{"compound": "hydroxylated anatase TiO2(001), with 4.7 terminal OH per nm²", "system": "etch step *Ti + *OH + HF(g) + HF(g) → *Ti-F + HF(g) + H2O(g) (HF turning OH into H2O, with a second HF as the proton's relay), surface area of 1.28 nm² per cell", "method": "r2SCAN+rVV10", "remark": "not checked against measurements", "co-adsorption energy of both molecules before reaction (negative if bound) [eV]": -1.30, "energy of the separated products relative to the separated reactants, at the most favourable site found [eV]": -0.47}
{"compound": "Si(111) with a full layer of H, one on each top Si atom", "system": "etch step (*Si)3SiH + HF(g) + HF(g) → (*Si)3SiF + HF(g) + H2(g) (HF replacing H, with a second HF as the proton's relay), surface area of 1.15 nm² per cell", "method": "ωB97M-V//r2SCAN+rVV10 with a CCSD(T) cluster correction", "remark": "not checked against measurements", "co-adsorption energy of both molecules before reaction (negative if bound) [eV]": -0.42, "ΔE_r from isolated reactants to desorbed products [eV]": -0.91, "reaction energy from the separated reactants to the adsorbed products, before desorption [eV]": -1.22, "combined desorption energy of the two gas-phase products [eV]": 0.30}
{"compound": "α-cristobalite SiO2(101) surface with 4.9 single silanols/nm²", "system": "etch step (*CH2)(*O)2SiF + HF(g) + H2O(g) → (*CH2)(*O)SiF2 + *OH + H2O(g) (HF breaking the Si-O back bond, with H2O as the proton's relay; CH2 in place of one of the site's O neighbours), simulation cell of 1.63 nm²", "method": "rev-vdW-DF2//r2SCAN+rVV10", "remark": "not checked against measurements", "co-adsorption energy of the two reactant molecules (negative if bound) [eV]": -1.21, "relative energy of the separated products (separated reactants = 0) [eV]": 0.27, "ΔE on going from isolated reactants to isolated products at the preferred site among those tested [eV]": -0.33, "reaction energy from separated reactants to adsorbed products [eV]": -0.23}
{"compound": "2×1-reconstructed Si0.5Ge0.5(100) surface, one H per dimer atom", "system": "etch step (*Ge)(*GeH)(*Si)SiH + HF(g) + HF(g) → (*Ge)(*GeH)(*Si)SiF + HF(g) + H2(g) (HF replacing H, with a second HF as the proton's relay), initial bond lengths at one Si site: Si–H 1.49 Å, Si–Si 2.36 Å, Si–Ge 2.40 and 2.45 Å, cell area 1.22 nm²", "method": "HSE06-D3(BJ)//r2SCAN+rVV10", "remark": "not checked against measurements; one random arrangement of the alloy", "co-adsorption energy of both molecules before reaction (negative if bound) [eV]": -0.48, "ΔE_r from isolated reactants to desorbed products [eV]": -0.86, "reaction energy from the separated reactants to the adsorbed products, before desorption [eV]": -1.25, "combined desorption energy of the two gas-phase products [eV]": 0.39}